Computed values

LAK on r²SCAN geometries gives an O atom (bonded to 2 In and 1 Ga at 1.87 to 2.22 Å) in amorphous-phase InGaZnO₄ (undefected host, quenched structure no. 8) (remark: such values missed their lab check; a learned potential made the glass) a quadrupole coupling C_Q of ¹⁷O of 4.43 MHz. harmonic transition-state theory on r²SCAN+rVV10//rev-vdW-DF2 gives the reaction of adsorbed cyclo[CCH₂CH₂CH(O)CHCH₂CH₂CH] with adsorbed O to adsorbed cyclo[CCH(O)CH₂CH₂CCHCH₂CH₂] and OH on Ru(0001) (remark: the same calculation in rev-vdW-DF2 missed its lab check on barriers) a log10 of the forward rate constant in s⁻¹ (200 °C, per site at unit coverages) of -1.4, a log10 of the forward rate constant in s⁻¹ (300 °C, per site at unit coverages) of 1.2, a log10 of the forward rate constant in s⁻¹ (400 °C, per site at unit coverages) of 3.0 and a log10 of the backward rate constant in s⁻¹ (300 °C, per site at unit coverages) of 6.2. r²SCAN+rVV10 on rev-vdW-DF2 geometries predicts that an ordered monolayer of the silanetriol C6H7F9O3Si (O-H* + R-Si(OH)3 → O-Si(OH)2R* + H2O, R = 1H,1H,2H,2H-perfluorohexyl) on SiO₂(101) (α-cristobalite, 4.9 single Si-OH/nm²) (1-molecule cell, 2.45 molecules/nm²) (remark: not checked against measurements; the silanes aren't cross-linked) has a reaction energy per molecule (from the uncoated surface and the gas, negative if favourable) of -1.28 eV. one-shot HSE06 on r²SCAN+rVV10 orbitals and geometries predicts that a free-standing (111) film of 4 cation layers cut from monoclinic (P21/c) HfO2 (bare) (remark: not checked against measurements; the k-mesh can miss a band edge) has an ionisation energy (mean of both faces) of 7.92 eV, an electron affinity (mean of both faces) of 2.10 eV and a computed band gap (counting any surface states) of 5.82 eV.